We ran optB88-vdW//rev-vdW-DF2 on CH2CNHCH on the (0001) surface of cobalt (remark: the same calculation in rev-vdW-DF2 missed its lab check) and found that its formation energy relative to CH4(g), NH3(g) and H2(g) is 3.71 eV.

When an O atom (bonded to 4 Zn at 1.94 to 2.08 Å) in amorphous In-Zn-O with In:Zn = 1:3 (defect-free, quenched sample 3) is calculated with LAK on r2SCAN geometries (remark: such values missed their lab check; a learned potential made the glass), the ¹⁷O quadrupolar coupling constant C_Q is 3.16 MHz.

When the reaction O-H* + O-HfCl3* → (O)2HfCl2* + HCl (later ligand exchange; following O-H* + HfCl4 → O-HfCl3* + HCl; the grafted Hf is bonded to two O and one OH of the surface; one surface proton has also moved) on hydroxylated monoclinic HfO2(001), with 7.6 bridging OH per nm² (1.06 nm² cell) is calculated with r2SCAN+rVV10 (remark: not checked against measurements; may be largely strain), the ΔE_rxn (separated products) is 1.89 eV, the reaction energy ΔE before by-product desorption, products adsorbed is 1.40 eV and the desorption energy of the gas-phase product is 0.49 eV.

We ran r2SCAN + a Boltzmann-Landauer line model on a polycrystalline fcc Ir interconnect line with no liner (trench twice as deep as wide, 295 K, diffuse walls, grains as long as the conductor is wide) (remark: not checked against measurements; some of the line model's inputs missed their lab checks; the comparison may favor copper; the functionals differ widely on the bulk resistivity) and found that its line resistance relative to a Cu line with a 1 nm liner, 10 nm wide trench is 1.06, its line resistance relative to a Cu line with a 1 nm liner, 20 nm wide trench is 1.49 and its line resistance relative to a Cu line with a 1 nm liner, 50 nm wide trench is 2.02.

When gaseous ReMe3 (name: trimethylrhenium) is calculated with ωB97M-V//ωB97X-D3(BJ), the proportion of Re 5d character in the vertically ionised molecular orbital is 75 %, the proportion of Re 6s character in the vertically ionised molecular orbital is 20 % and the root-mean-square (RMS) radius of the orbital from which the electron is removed in vertical ionization is 1.4 Å.

We ran r2SCAN meta-GGA on the [1-10]-axis Σ3 (55-4)/(-1-18) asymmetric tilt CSL boundary in Ta (bcc) and found that its largest interstitial site radius, taken to the nearest atomic centre rather than the atom's surface is 1.99 Å.

When Cu on Zn's site next to a vacancy of O in wurtzite ZnO in P63mc (charge +2, spin 1/2, about Cs symmetry, nucleus: Zn with 4 O at 1.95 to 2.01 Å, 3.15 Å from the atom with the most spin, mean of 2 alike) is calculated with HSE06 hybrid DFT, the ⁶⁷Zn quadrupolar coupling constant CQ is 8.46 MHz, the asymmetry parameter η is 0.74, the atomic spin population (Voronoi partitioning) is 0.004 electrons, the p-projected spin magnetization within the atom's PAW sphere is 0.001 electrons and the d-orbital spin population in the atom's PAW sphere is 0.003 electrons.

When the aqueous oxidation of the Si-H bond of Si-H at a corner of a ten-atom cage cut from silicon and capped with H, as on a (111) face (a cluster model of silicon) by peracetic acid (3 further explicit waters, etchant at 1 mol/L, one-step oxidation) is calculated with B3LYP-D4/C-PCM (remark: this method missed its lab check; B3LYP-D4 and ωB97M-V disagree, so the saddle may be misplaced), the ΔG at 25 °C from the lower to the upper of the two points defining the ωB97M-V barrier is 97.8 kJ mol⁻¹.

When gaseous BF(OH)2 (name: fluorodihydroxyborane) is calculated with ωB97M-V//ωB97X-D3(BJ), the proportion of O 2p character in the vertically ionised molecular orbital is 99 % and the root-mean-square (RMS) radius of the orbital from which the electron is removed in vertical ionization is 1.4 Å.

We ran PBEsol on rescaled r2SCAN geometries on a freestanding 1.12-nm-thick (10-10)-oriented thin film of MoP in P-6m2 (8 atomic layers, unlike faces with the top one P-terminated, with 9.7 N atoms/nm² adsorbed in an ordered layer on the top face) and found that its density of states at the Fermi energy per conductor atom is 0.450 states/(eV atom).

When AlH3(N(CH3)3) adsorbed on Al-terminated θ-CuAl2(001) precovered with 15.7 Al per nm² (1.46 nm² cell) is calculated with rev-vdW-DF2, the shortest Al(adsorbate)–Al(surface) bond length is 2.78 Å, the minimum bond length from adsorbed-species hydrogen to surface aluminum is 1.73 Å, the Al-N bond length of the adsorbed species is 2.13 Å, the C-N bond length of the adsorbed species is 1.48 Å and the d_max(Al-H) within the adsorbate is 1.80 Å.

We ran PBEsol + Landauer transport on the fcc/C40 interface with Ir(111) ∥ VSi2(0001) (listed from the bottom up, matched at 3:1 surface cells, strained by up to 2%, close-packed rows parallel) (remark: the same calculation in r2SCAN missed its lab check on sharp joins of pure metals; an idealized interface) and found that its resistance-area product is 2.17 fΩ m², its mean reflection coefficient for electrons arriving from the bottom Ir layer is 86.4 %, its mean reflection probability, electrons incident from upper VSi2 is 31.8 % and its area-normalized Landauer conductance is 0.2726 ×10¹⁵ S/m².

We ran rev-vdW-DF2 on r2SCAN+rVV10 geometries on single Zr atom on suspended monolayer h-BN with a six-atom nanopore (one ring missing), 6 rim atoms each saturated by one H (remark: the same calculation in r2SCAN+rVV10 missed its lab check) and found that its E_ads at the most favorable site, referenced to the isolated atom, positive for binding is 1.56 eV, its saddle-point energy for permeation relative to the free atom is -1.32 eV, its relative energy of the deepest site (zero: adatom on pristine sheet) is -0.47 eV and its saddle-point energy for permeation through the sheet, relative to an adatom on the pristine sheet is -0.23 eV.

We ran PW6B95-D3(BJ)//ωB97X-D3(BJ) on the protonolysis reaction MoO2I2(g) + HCOOH(g) → MoO2(HCOO)I(g) + HI(g) (remark: the same calculation in ωB97M-V missed its lab check on activation energies) and found that its ΔH‡(298 K) relative to separated reactants on the singlet surface is 51.2 kJ mol⁻¹.

We ran r2SCAN+rVV10 on tetragonal P42/nmc HfO2 with Gd substituting 12.5% of the cation sites and charge-compensating vacancies on 3.12% of the O sites (stress-free, one quasi-random Hf28Gd4O62 cell) (remark: not checked against measurements; the tetragonal cell is distorted, and is tetragonal only on average) and found that its shortest pseudocubic lattice parameter is 5.114 Å, its bpc (apc ≤ bpc ≤ cpc) is 5.118 Å and its longest pseudocubic axis is 5.137 Å.

We ran HSE06 hybrid DFT on a Mo_Ge center in argutite (GeO2) (in its lowest form at each charge) (remark: the supercell may bias an open shell's anisotropy; not checked against measurements) and found that its (+2/+1) charge transition level above the VBM at -1.5% hydrostatic volume change is 0.670 eV, its (+2/+1) charge transition level above the VBM at +1.5% hydrostatic volume change is 0.748 eV, its Fermi level above EV at which the stable charge state changes between +2 and +1, with -2% biaxial strain in the (001) plane is 0.573 eV, its Fermi level above EV at which the stable charge state changes between +2 and +1, with +2% biaxial strain in the (001) plane is 0.919 eV, its thermodynamic transition level ε(+2/+1) relative to the valence band maximum, uniaxial stress along [100] giving -1% strain is 0.690 eV and its thermodynamic transition level ε(+2/+1) relative to the valence band maximum, uniaxial stress along [100] giving +1% strain is 0.738 eV.

We ran HSE06 hybrid DFT on P on O's site in alpha-quartz SiO2 in P3221 (charge 0, spin 1/2, about C1 symmetry, nucleus: O with 2 Si at 1.61 to 1.62 Å, 3.35 Å from the atom with the most spin) and found that its Fermi contact hyperfine coupling a_iso of ¹⁷O is -9.36 MHz, its oxygen-17 anisotropic hyperfine constant b, defined by A∥ = a + 2b is -1.63 MHz, its e²qQ/h for ¹⁷O is -5.45 MHz, its asymmetry parameter η is 0.25, its atomic spin population (Voronoi partitioning) is 0.021 electrons and its net s-electron spin within the atom's projector augmented-wave sphere is 0.001 electrons.

When the reaction O-H* + MoCl5 → O-MoCl4* + HCl on hydroxylated ZrO2(-111) in the monoclinic phase, with 4.5 bridging OH/nm² (1.33 nm² cell) is calculated with HSE06-D3(BJ)//r2SCAN+rVV10 (remark: r2SCAN+rVV10 missed its lab check on barriers; a lower path may exist), the ΔE‡ relative to the separated reactants is -2.44 eV.

We ran r2SCAN meta-GGA on an O atom (bonded to 3 Zn; 2.57 Å from the defect) at interstitial H (charge -1; as H on metal; nearest metals Zn at 1.7 Å, Zn at 1.9 Å, Zn at 2.3 Å, Zn at 2.8 Å and Zn at 3.0 Å) in amorphous Ga-Zn-O with Ga:Zn = 1:1 (remark: such values missed their lab check; a learned potential made the glass; usually not the lowest form at this charge; includes a lasting rearrangement of the glass) and found that its ¹⁷O quadrupolar coupling constant C_Q is 4.06 MHz and its electric field gradient asymmetry parameter is 0.58.

When a Ga atom (bonded to 4 O; 3.67 Å from the defect) at interstitial H (charge -1; as a hydroxyl; nearest metals Ga at 2.4 Å, In at 2.6 Å, In at 2.6 Å, Zn at 3.0 Å and Ga at 3.2 Å) in amorphous InGaZnO4 cooled from the melt at 270 K/ps is calculated with r2SCAN meta-GGA (remark: not checked against measurements; a learned potential made the glass; it may ionize in a larger cell; metals trap two of the electrons, and in HSE06 such forms are almost never as stable as charge +1; includes a lasting rearrangement of the glass; without the cell's charged background, about 0.2 eV higher per unit of positive charge; with the core hole its sign may differ), the initial-state Ga 1s binding energy relative to the average for gallium in the defect-free film is -0.16 eV and the initial-state chemical shift of the Ga 1s XPS binding energy from the same atom's defect-free value is -0.07 eV.

When the etch step (*N)2(*NH)TiF + HF(g) + H2O(g) → (*N)2TiF2···*NH2 + H2O(g) (HF adding across the Ti-N back bond (to *NH), with H2O as the proton's relay; Ti in place of the reacting Si atom) on β-phase Si3N4 (0001) surface functionalized with NH2 at 6.0 groups/nm² and NH at 6.0 groups/nm² (1.50 nm² cell) is calculated with r2SCAN+rVV10, the dipole moment change Δμz per cell (z pointing out of the surface, after minus before the step, any volatile product removed) is -0.12 e Å.

We ran vdW-DF2 on TiCl4 adsorbed on the clean RuO2(110) surface (coverage 0.85 per nm², intact) (remark: at best metastable, as a reacted form is lower in r2SCAN+rVV10) and found that its min. d(Cl–Ru), adsorbate Cl to surface Ru is 2.69 Å.

When Sc_Mo in free-standing monolayer 2H-MoTe2 is calculated with dielectric-dependent range-separated hybrid r2SCAN (remark: a charge is only barely stable; such values missed their lab check), the transition level ε(+/0) measured from the VBM is 0.08 eV, the transition level ε(+/0) measured down from the CBM is 1.82 eV and the absolute (+1/0) transition level (vacuum level = 0) is -5.31 eV.

We ran HSE06 ΔSCF on r2SCAN geometries on Ga on Sn's site next to Nb on Sn's site in rutile SnO2 in P42/mnm (charge 0, atom: O with 1 Nb at 1.92 Å, 1 Sn at 2.09 Å and 1 Ga at 2.17 Å, 1.9 Å from the defect) (remark: such values missed their lab check) and found that its change in oxygen 1s binding energy from its perfect-crystal value is -0.03 eV.

When a Si_Hf center in HfSi in Pnma is calculated with r2SCAN + dilute-defect thermodynamics (remark: not checked against measurements), the effective defect formation energy in the stoichiometric compound at low temperature is 3.43 eV.

When tetrakis(dimethylamido)hafnium adsorbed on a full inhibitor layer of butanoic acid (bound by nPrCOOH → C4H7O2* + ½ H2; 6.3 per nm²) on Ru (0001), bare (1.57 nm² cell, gas at 10 Pa) is calculated with transition-state theory on rev-vdW-DF2//r2SCAN+rVV10 (remark: not checked against measurements; with estimated vibrations), the log10 of the equilibrium fractional coverage by the intact molecule at 250 °C, ignoring reactions is -11.5.

We ran a collision-limit estimate on ωB97M-V//PBE0-D3(BJ) on the gas-phase reaction SbCl2(NCO) → SbCl2 + NCO (remark: not checked against measurements) and found that its upper-limit estimate of log10(k∞ / s⁻¹) at T = 200 °C is -17.3, its upper-limit estimate of log10(k∞ / s⁻¹) at T = 300 °C is -11.1 and its upper-limit estimate of log10(k∞ / s⁻¹) at T = 400 °C is -6.8.

When the gas-phase dissociative electron attachment e⁻ + GeH3(vinyl) → GeH2(vinyl)⁻ + H is calculated with B2GP-PLYP-D3(BJ)//ωB97X-D3(BJ) (remark: not checked against measurements), the reaction threshold energy from thermochemistry at 0 K is 1.95 eV.

We ran PBE0-D3(BJ) on the gas-phase reaction NbCl4(NHMe) → NbCl4 + NHMe (remark: not checked against measurements) and found that its bond strength as the dissociation enthalpy at T = 298 K is 247.5 kJ mol⁻¹ and its ΔS of reaction at T = 298 K and p = 1 bar is 174 J/(mol K).

When the reaction Al(acac)(CH3)2* → Al(CH3)2* + acac* on Rh(111) (acac: acetylacetonate) is calculated with RPBE//rev-vdW-DF2, the apparent activation energy relative to the gas-phase reactant is 1.38 eV.

We ran PBEsol on HSE06 geometries on a V_Al center in α-Al2O3 in R-3c (charge -1, spin 1, about C1 symmetry, nucleus: O with 4 Al at 1.85 to 2.08 Å, 2.3 Å from the atom with the most spin, mean of 2 alike) and found that its Fermi contact hyperfine coupling a_iso of ¹⁷O is -11.1 MHz, its oxygen-17 anisotropic hyperfine constant b, defined by A∥ = a + 2b is -11.0 MHz, its e²qQ/h for ¹⁷O is 3.10 MHz and its atomic spin population (Voronoi partitioning) is 0.134 electrons.

When a Rh_In center in InP (with the pure elements as reservoirs) is calculated with r2SCAN+rVV10 with HSE06 band edges (remark: not checked against measurements), the defect formation energy at mid-gap is 1.86 eV and the q minimizing the formation energy E_f(q) at EF = Eg/2 above the VBM is 0.00 e.